Calculated properties

| Crystal | Space group | System | Method | Remark | Result |
|---|---|---|---|---|---|
| h-BN | P63/mmc | N on B's site next to interstitial H, at the measured lattice, charge +1 | r2SCAN | such values missed their lab check, which had only other elements | initial-state B 1s core-level shift (CLS) in binding energy vs. pristine bulk, mean over 6 atoms 2.7 Å from the defect centre 1.35 eV; B 1s EB(defective) − EB(pristine) in the initial-state picture for an atom 2.8 Å from the defect centre 0.85 eV; initial-state B 1s core-level shift (CLS) in binding energy vs. pristine bulk, mean over 2 atoms 2.9 Å from the defect centre 0.85 eV |
| wurtzite AlN with Zn on 8.33% of the cation sites and Ti on 8.33% of the cation sites | - | (0001) film at +1% biaxial strain, one quasi-random Al40Zn4Ti4N48 cell, lowest unconstrained path found for polarization reversal in 48 formula units | HSE06 on r2SCAN+rVV10 geometries | - | calculated energy band gap (at the transition state) 2.93 eV |
| monoclinic HfO2 | P21/c | Ta on Hf's site next to interstitial H, net spin 0 μB at charge +2 and 1 μB at charge +1, in a metastable form at charge +1 | r2SCAN | one charge is never the lowest (negative U); the pair isn't bound at some charges; the host also self-traps holes; such energies were too low in their lab check | vertical emission energy for radiative hole capture at charge state +1 2.80 eV |
| reaction Rh(acac)(cod)* → Rh(acac)* + cod* on Rh(111) precovered with 7.6 O per nm² | - | 1.57 nm² cell, acac: acetylacetonate, cod: 1,5-cyclooctadiene | r2SCAN+rVV10//rev-vdW-DF2 | the same calculation in rev-vdW-DF2 missed its lab check on clean surfaces' barriers; the layer rearranges into a higher form than its reference, and a lower one may exist; the layer has a lower arrangement that the search missed; the search may have missed a lower arrangement of the layer; only an estimate, as no saddle converged; the slab's lower magnetic state isn't used | activation energy from the adsorbed reactant 1.52 eV |
| initially bare TiN(100), then modified (N replaced by 2 O: 1.4 per nm²) | - | recoil ejection of TiO2 from the surface, kick along the outward normal to the group TiO2 as a whole with ligands that it shared with its neighbours, which has 4 Ti-N and 4 O-Ti bonds to the surface and whose Ti lies 1.65 Å below the highest atom, 0.71 nm² cell at 0 K, one trajectory after a recoil of 13.15 eV | r2SCAN molecular dynamics | - | ΔE_pot at 97.62 fs 9.95 eV; ΔE_pot at 122.35 fs 10.00 eV; ΔE_pot at 151.57 fs 9.29 eV |
| gas-phase dissociation Rh(dmae) → Rh + dmae | - | dmae: 2-dimethylaminoethoxo | CCSD(T)//ωB97X-D3(BJ) | not checked against measurements; a ground state's spin is unsure; an atom's spin-orbit lowering may be too small | bond dissociation energy (BDE) at 0 K 3.48 eV |
| tetragonal SrTiO3 | I4/mcm | Hg on Ti's site, net spin 0 μB at charge +2 and 1 μB at charge +1 | HISS | one charge is never the lowest (negative U); depends on the cell's size; may include a distortion of the host itself; such values missed their lab check | vertical emission energy for radiative electron capture at charge state +2 1.14 eV; vertical optical transition energy for electron ionization at q = +1 3.82 eV; vertical emission energy for radiative hole capture at charge state +1 0.24 eV; vertical optical ionization energy, hole to the valence band, initial charge state +2 2.91 eV |
| Sc in place of one Si atom 1.9 Å below the Co/Si-terminated CoSi2(110) surface | - | - | rev-vdW-DF2 | this method missed its lab check on pure metals | substitution energy of Sc for Si relative to bulk Sc and bulk Si 0.18 eV; energy of the impurity at this site relative to the same kind of site 3.8 Å deep (negative means more stable here) 0.00 eV |
| 4H-SiC | P63mc | Mg-Si pair (MgSi–SiC), 4H polytype, charge +1, spin 1/2, on the hexagonal site of Si and the quasi-cubic site of C, about Cs symmetry, nucleus: Mg with 6 C at 1.97 to 2.59 Å and 5 Si at 2.32 to 2.54 Å, part of the defect, 2.46 Å from the atom with the most spin | HSE06 | this charge is never the stable one; the isotropic part lacks core polarization | ²⁵Mg isotropic hyperfine coupling constant 1.02 MHz; ²⁵Mg axial hyperfine parameter b (A∥ = a + 2b) -0.28 MHz |
| gas-phase abstraction Al(CH3CH(CH3)O)(CH3)2 + O → Al(CH3CH(CH3)O)(CH2)(CH3) + OH | - | - | transition-state theory with Eckart tunneling on PBE0-D3(BJ)//ωB97X-D3(BJ) | in ωB97M-V at 300 °C it's limited by collisions, so only an upper bound; overstated, as the saddle lies below the reactants; the pair may be trapped as a complex | log10 k_HPL at 100 °C (k in cm³/molecule/s) -9.2; log10 k_HPL at 200 °C (k in cm³/molecule/s) -9.2; log10 k_HPL at 300 °C (k in cm³/molecule/s) -9.1; log10 k_HPL at 400 °C (k in cm³/molecule/s) -9.1 |
| gallium zinc oxide (amorphous, 1 Ga per 1 Zn) | - | O atom (of those within 4 Å) whose 1s level changes most at an O vacancy holding one H (charge +1) | LAK ΔSCF on r2SCAN geometries | not checked against measurements; a learned potential made the glass; without the cell's charged background, about 0.2 eV higher per unit of positive charge; some sites include a lasting rearrangement of the glass | O 1s core-level binding energy shift relative to the O average in the defect-free film, averaged over the 4 sites bonded to 1 Ga and 2 Zn -0.12 eV |
| C | Fd-3m | Nb on C's site, charge -1, spin 1, about Td symmetry, nucleus: C with 4 C at 1.52 to 1.54 Å, 5.07 Å from the atom with the most spin, mean of 12 alike | r2SCAN on HSE06 geometries | in a test radical the isotropic part was over 25% off the all-electron value | ¹³C Fermi contact term a 1.74 MHz; ¹³C anisotropic hyperfine parameter b (A∥ = a + 2b) 0.09 MHz |
| diamond-cubic Ge | Fd-3m | P-S pair (PGe–SGe), at the measured lattice, charge +1 | r2SCAN | - | net Bader charge of one germanium atom located 3.0 Å from the centre of the defect 0.26 e; average Bader charge of 2 Ge atoms 3.1 Å from the defect center 0.27 e; average Bader charge of 3 Ge atoms 3.2 Å from the defect center 0.18 e; average Bader charge of 4 Ge atoms 4.1 Å from the defect center 0.00 e; average Bader charge of 5 Ge atoms 4.2 Å from the defect center 0.01 e; average Bader charge of 3 Ge atoms 5.0 Å from the defect center 0.01 e |
| α-quartz SiO2(10-10), vicinal silanol density 7.6 nm⁻² | - | band of the bend of OH bonded to Si (the lower in wavenumber of 2 such; one mode per cell) at the reacting site after the step O-H* + HfCl4 → O-HfCl3* + HCl, 1.3 nm² cell | rev-vdW-DF2 | such values missed their lab check in r2SCAN+rVV10; the product may have lower forms | harmonic frequency ω 1021 cm^-1 |
| clean Si(001)-2×1 | - | band of the bend of H bonded to Si and Sn (the higher in wavenumber of 2 such; one mode per cell) at the reacting site after the step SnH4(g) → SnH3* + H* (at neighbouring atoms of two dimers in one row (bare Si and bare Ge)), 2.4 nm² cell | PBEsol | not checked against measurements; the product may have lower forms; rough, from few k-points | in-plane infrared intensity Ix + Iy per cell 35 km/mol |
| (100)-oriented CoO with a clean surface | - | reaction Co* + 2 HCl(g) + CO(g) → Co vacancy holding 2 H + CoCl2(CO)(g) at a top Co atom (originally bonded to 5 O), 1.42 nm² cell | HSE06-D3(BJ)//r2SCAN+rVV10 | not checked against measurements; a structure isn't fully relaxed; another spin state is close in energy | overall reaction energy per removed atom 0.21 eV |
| a-InGaZnO (In:Ga:Zn = 5:1:6) | - | Zn atom (bonded to 4 O; 3.55 Å from the defect) at interstitial H (charge -1; as H on metal; nearest metals Zn at 1.7 Å, In at 1.9 Å, Zn at 2.2 Å, Zn at 3.3 Å and In at 3.5 Å) | r2SCAN | not checked against measurements; a learned potential made the glass; usually not the lowest form at this charge; without the cell's charged background, about 0.2 eV higher per unit of positive charge; with the core hole its sign may differ | initial-state contribution to the Zn 1s binding energy shift from the average over Zn atoms in the defect-free film -0.24 eV; initial-state chemical shift of the Zn 1s XPS binding energy from the same atom's defect-free value -0.20 eV |
| Ir(211) surface step CH3OH(a) → CH3O(a) + H(a) (1.6 MeCp/nm² preadsorbed) | - | 1.82 nm² cell | harmonic transition-state theory on rev-vdW-DF2 | this method missed its lab check on clean surfaces' barriers; any barrier to entering the layer is left out | decadic logarithm of the reactive sticking coefficient at 300 °C in the absence of blocking by the layer -0.1 |
| a-As2Se3 | - | reaction As-As + H2 → As-H + H-As of one molecule with one As-As bond, at one 2.51 Å bond picked for a low transition state and as typical, with the attacked As bonded to 1 Se and 2 As, and the leaving As to 2 Se and 1 As at angles of 89° and 107° to the bond | rev-vdW-DF2 on r2SCAN+rVV10 geometries | not checked against measurements; a learned potential made the glass | insertion energy of the intact molecule from the gas phase to a site beside the bond in the empty glass 0.10 eV |
| a Ge dangling bond (backed by two Si and one Ge) near the interface of SiO2 on relaxed Si0.75Ge0.25(001) | - | 0.9 Å into the Si0.75Ge0.25 from interface 1, total charge 0, reaction: Ge• + HF → Ge-F + H | r2SCAN + harmonic transition-state theory | one path at one site in one model; the released atom ends up bonded, not free; only H's modes are counted; no tunnelling; not checked against measurements | forward H/D kinetic isotope effect at 125 °C 6.4; forward H/D kinetic isotope effect at 400 °C 3.1 |
| θ-Al2O3 | - | Hf-Hf pair (HfAl–HfAl), in its lowest form at each charge | HSE06 | not checked against measurements | (+1/0) defect level above the top of the valence band 5.22 eV; dε(+1/0)/dP, referenced to the VBM -8 meV/GPa; rate of change with pressure of EC − ET for the (+1/0) level 53 meV/GPa |
| gas-phase protolysis Mo((CH3)3CN)2(N(CH3)2)2 + H2O2 → Mo((CH3)3CN)2(N(CH3)2)(OOH) + HN(CH3)2 | - | - | ωB97X-D3(BJ) | - | reaction entropy change ΔS at 298 K and a pressure of 1 bar -4.0 J/(mol K); change in zero-point energy on reaction 5.4 kJ/mol |
| S adsorbed on clean Nb(110), coverage 9.8 nm⁻² | - | reaction S(g) → S(surface), 0.92 nm² cell | rev-vdW-DF2//r2SCAN+rVV10 | r2SCAN+rVV10 missed its lab check; a rebuilt layer, which a real surface needn't reach | mean reaction energy between zero coverage and this coverage -5.98 eV |
| zinc-blende SiGe | - | substitutional Ni on the Si site (NiSi), an ordered alloy, charge -1, spin 1/2, about Cs symmetry, nucleus: Ni with 4 Ge at 2.29 to 2.35 Å, part of the defect and with the most spin | HSE06 | transition-metal guests' couplings missed their lab check; not the lowest state that a search found; not HSE06's ground state; much of the isotropic part may be the PAW potential's error; the orbital term is left out, and may be large | ⁶¹Ni A-tensor principal value (smallest in magnitude) 13.9 MHz; intermediate-magnitude principal value of the ⁶¹Ni hyperfine tensor -36.3 MHz; ⁶¹Ni A-tensor principal value of greatest magnitude 98.3 MHz; core-polarization contribution to the ⁶¹Ni isotropic hyperfine coupling constant 76.3 MHz |